PBEsol predicts that MgCdZnO3 (P-3m1) (+1% biaxial strain in the (11-20) plane) has an atomic volume of 10.8 Å3/atom.
MACE-MPA-0 (machine-learned potential) predicts that Cs3CuF5 (P4/mbm) has an atomic volume of 23.8 Å3/atom.
MACE-MPA-0 (machine-learned potential) predicts that NaSr2AsCl2 (P-6m2) has an atomic volume of 30.4 Å3/atom.
PBE gives InGa2Bi3 (I-4m2) (under biaxial strain of +2% in the (001) plane) an atomic volume of 36.3 Å3/atom.
r2SCAN predicts that MgLaAlO4 (I4mm) has an atomic volume of 12.0 Å3/atom.
SevenNet-0 (machine-learned potential) gives Y2MoN2O2 (P-6m2) (at 2.5 GPa) an atomic volume of 14.8 Å3/atom.
MACE-MPA-0 (machine-learned potential) gives Pd3Ni3Mg2N2 (P4mm) (remark: doubtful: it relaxed to a cell whose proportions differ from the given one's by over 8%) an atomic volume of 12.9 Å3/atom.
PET-OMat-S (machine-learned potential) predicts that Ga4N3Sb (P3m1) has an atomic volume of 16.9 Å3/atom.